Formula	Case	Functional	Remark	Result
single gas-phase pair of neutral Tc and Pb atoms	head-on approach along the lowest potential curve found, at the stated c.m. energy	scalar-relativistic LDA	not checked against measurements; lacks spin-orbit coupling, which matters here	turning-point distance for a collision energy of 1 eV 1.961 Å; turning-point distance for a collision energy of 3 eV 1.894 Å; turning-point distance for a collision energy of 10 eV 1.744 Å; turning-point distance for a collision energy of 30 eV 1.529 Å; turning-point distance for a collision energy of 100 eV 1.248 Å
single gas-phase pair of neutral Sr and Au atoms	head-on approach along the lowest potential curve found, at the stated c.m. energy	scalar-relativistic r2SCAN	not checked against measurements	turning-point distance for a collision energy of 1 eV 2.007 Å; turning-point distance for a collision energy of 3 eV 1.907 Å; turning-point distance for a collision energy of 10 eV 1.712 Å; turning-point distance for a collision energy of 30 eV 1.476 Å; turning-point distance for a collision energy of 100 eV 1.201 Å; turning-point distance for a collision energy of 300 eV 0.961 Å
an isolated pair of neutral Co and Hf atoms	lowest electronic state found, head-on collision, by centre-of-mass energy	scalar-relativistic LDA	not checked against measurements	turning-point distance for a collision energy of 300 eV 0.835 Å; turning-point distance for a collision energy of 1000 eV 0.635 Å; turning-point distance for a collision energy of 3000 eV 0.4622 Å
single gas-phase pair of neutral Cl and I atoms	head-on approach along the lowest potential curve found, at the stated c.m. energy	scalar-relativistic CCSD(T)	not checked against measurements	turning-point distance for a collision energy of 1 eV 1.873 Å; turning-point distance for a collision energy of 3 eV 1.792 Å; turning-point distance for a collision energy of 10 eV 1.628 Å; turning-point distance for a collision energy of 30 eV 1.415 Å; turning-point distance for a collision energy of 100 eV 1.131 Å; turning-point distance for a collision energy of 300 eV 0.848 Å
single gas-phase pair of neutral Li and N atoms	head-on approach along the lowest potential curve found, at the stated c.m. energy	scalar-relativistic LDA	not checked against measurements	turning-point distance for a collision energy of 1 eV 1.214 Å; turning-point distance for a collision energy of 3 eV 1.121 Å; turning-point distance for a collision energy of 10 eV 0.876 Å; turning-point distance for a collision energy of 30 eV 0.623 Å; turning-point distance for a collision energy of 100 eV 0.4178 Å; turning-point distance for a collision energy of 300 eV 0.2732 Å
an isolated pair of neutral Sc and Os atoms	lowest electronic state found, head-on collision, by centre-of-mass energy	scalar-relativistic PBE0	not checked against measurements; lacks spin-orbit coupling, which matters here	turning-point distance for a collision energy of 1 eV 1.593 Å; turning-point distance for a collision energy of 3 eV 1.539 Å; turning-point distance for a collision energy of 10 eV 1.426 Å; turning-point distance for a collision energy of 30 eV 1.269 Å; turning-point distance for a collision energy of 100 eV 1.051 Å
single gas-phase pair of neutral P and Kr atoms	head-on approach along the lowest potential curve found, at the stated c.m. energy	scalar-relativistic LDA	not checked against measurements	turning-point distance for a collision energy of 1000 eV 0.516 Å; turning-point distance for a collision energy of 3000 eV 0.3389 Å
an isolated pair of neutral As and Kr atoms	lowest electronic state found, head-on collision, by centre-of-mass energy	scalar-relativistic CCSD(T)	not checked against measurements	turning-point distance for a collision energy of 1 eV 2.648 Å; turning-point distance for a collision energy of 3 eV 2.136 Å; turning-point distance for a collision energy of 10 eV 1.718 Å; turning-point distance for a collision energy of 30 eV 1.417 Å; turning-point distance for a collision energy of 100 eV 1.102 Å; turning-point distance for a collision energy of 300 eV 0.837 Å